{"formula": "MnAl2O4 spinel", "sg": "Fd-3m", "xc": "optB86b-vdW+U", "remark": "not the ground state", "highest spin magnetic moment among all atomic sites [μB]": 4.552, "expt.": "ordered moment = 3.7 μB (spinel, for Mn, neutron diffraction)"}